[harmonic transition-state theory on optB88-vdW//rev-vdW-DF2] elementary step SiF3* + * → SiF2* + F* on Rh(100) (remark: the same calculation in rev-vdW-DF2 missed its lab check on barriers): log10 of the rate constant of the forward reaction in s⁻¹ at 200 °C = 0.3, log10 of the rate constant of the forward reaction in s⁻¹ at 300 °C = 2.4, log10 of the rate constant of the forward reaction in s⁻¹ at 400 °C = 3.9, log10 of the reverse rate coefficient in s⁻¹ per surface site at 300 °C, for unit coverages of the reacting species = 8.7
[harmonic transition-state theory on r²SCAN+rVV10//rev-vdW-DF2] splitting of adsorbed O2 into 2 adsorbed oxygen atoms on the iridium (111) surface bearing 3.1 acetylacetonate groups per square nanometer, 1.61 nm² cell, acac: acetylacetonate (remark: the same calculation in rev-vdW-DF2 missed its lab check on clean surfaces' barriers; the layer rearranges into a lower form than its reference; an adsorbed state may be short-lived; the layer has a lower arrangement that the search missed; counts from the reactant's rearranged layer; the search may have missed a lower arrangement of the layer): log10 of the rate constant of the forward reaction in s⁻¹ at 200 °C = 11.9, log10 of the rate constant of the forward reaction in s⁻¹ at 300 °C = 12.1, log10 of the rate constant of the forward reaction in s⁻¹ at 400 °C = 12.3